{"compound": "gaseous c-C4H6F2⁺", "system": "doublet, cation of: 1,1-difluorocyclobutane", "method": "ωB97X-D3(BJ)", "ZPVE [eV]": 2.542}
{"compound": "gaseous HfCl2Br", "system": "name: bromodichlorohafnium", "method": "ωB97X-D3(BJ)", "ZPVE [eV]": 0.077}
{"compound": "gaseous Zr(NEtMe)", "system": "name: (ethylmethylamido)zirconium", "method": "ωB97X-D3(BJ)", "remark": "a ground state's spin is unsure", "ZPVE [eV]": 2.998}
{"compound": "gaseous SiH2Br", "system": "name: bromosilyl radical", "method": "ωB97X-D3(BJ)", "ZPVE [eV]": 0.446}
{"compound": "gaseous Co(PF3)3⁺", "system": "triplet, cation of: tris(trifluorophosphine)cobalt", "method": "ωB97X-D3(BJ)", "ZPVE [eV]": 0.879}
{"compound": "gaseous SiMe2(vinyl)", "system": "name: dimethyl(vinyl)silicon", "method": "ωB97X-D3(BJ)", "ZPVE [eV]": 3.169}
{"compound": "gaseous WI3", "system": "name: tungsten triiodide", "method": "ωB97X-D3(BJ)", "ZPVE [eV]": 0.052}
{"compound": "gaseous imidazole", "method": "ωB97X-D3(BJ)", "ZPVE [eV]": 1.960}
{"compound": "gaseous AsF", "system": "name: arsenic monofluoride", "method": "ωB97X-D3(BJ)", "ZPVE [eV]": 0.043, "harmonic wavenumber (ωe) [cm-1]": 700}
{"compound": "gaseous Re(OH)4⁺", "system": "singlet, cation of: tetrahydroxorhenium", "method": "ωB97X-D3(BJ)", "ZPVE [eV]": 1.510}
{"compound": "gaseous MoCpMe(CO)⁻", "system": "doublet, anion of: carbonyl(cyclopentadienyl)(methyl)molybdenum", "method": "ωB97X-D3(BJ)", "ZPVE [eV]": 3.456}
{"compound": "gaseous SiH(NMe2)⁺", "system": "doublet, cation of: (dimethylamido)hydridosilicon", "method": "ωB97X-D3(BJ)", "ZPVE [eV]": 2.484}
{"compound": "gaseous Ga(vinyl)⁻", "system": "doublet, anion of: vinylgallium", "method": "ωB97X-D3(BJ)", "remark": "more diffuse functions might bind the anion more; the ion is at best metastable", "ZPVE [eV]": 1.065, "harmonic wavenumber of the lowest-frequency vibration [cm-1]": 167, "harmonic wavenumber of the highest-frequency mode [cm-1]": 3128}
{"compound": "gaseous InCl2(OSiMe3)⁻", "system": "doublet, anion of: dichloro(trimethylsiloxo)indium", "method": "ωB97X-D3(BJ)", "ZPVE [eV]": 3.185}
{"compound": "gaseous Mo(vinyl)F5⁺", "system": "doublet, rearranged, cation of: pentafluoro(vinyl)molybdenum", "method": "ωB97X-D3(BJ)", "ZPVE [eV]": 1.492}
{"compound": "gaseous ZrCl4(PMe3)⁻", "system": "doublet, anion of: tetrachloro(trimethylphosphine)zirconium", "method": "ωB97X-D3(BJ)", "ZPVE [eV]": 3.247}
{"compound": "gaseous BHI2⁻", "system": "doublet, anion of: diiodoborane", "method": "ωB97X-D3(BJ)", "ZPVE [eV]": 0.320}
{"compound": "gaseous Ir(OH)2⁺", "system": "singlet, cation of: dihydroxoiridium", "method": "ωB97X-D3(BJ)", "ZPVE [eV]": 0.706, "harmonic wavenumber of the highest-frequency mode [cm-1]": 3708}
{"compound": "gaseous CoCp(NH3)", "system": "name: ammine(cyclopentadienyl)cobalt", "method": "ωB97X-D3(BJ)", "ZPVE [eV]": 3.298}
{"compound": "gaseous AsCl2(NHMe)⁻", "system": "doublet, anion of: dichloro(methylamino)arsine", "method": "ωB97X-D3(BJ)", "ZPVE [eV]": 1.533}
{"compound": "gaseous AsH2(OH)⁺", "system": "doublet, cation of: hydroxyarsine", "method": "ωB97X-D3(BJ)", "ZPVE [eV]": 0.804, "harmonic wavenumber of the lowest-frequency vibration [cm-1]": 420, "harmonic wavenumber of the highest-frequency mode [cm-1]": 3767}
{"compound": "gaseous PhCN⁺", "system": "doublet, cation of: benzonitrile", "method": "ωB97X-D3(BJ)", "ZPVE [eV]": 2.676}
{"compound": "gaseous Si2F6⁻", "system": "doublet, anion of: hexafluorodisilane", "method": "ωB97X-D3(BJ)", "ZPVE [eV]": 0.470, "harmonic wavenumber of the lowest-frequency vibration [cm-1]": 33, "harmonic wavenumber of the highest-frequency mode [cm-1]": 840}
{"compound": "gaseous LuCl", "system": "name: lutetium monochloride", "method": "ωB97X-D3(BJ)", "ZPVE [eV]": 0.022, "harmonic wavenumber (ωe) [cm-1]": 354}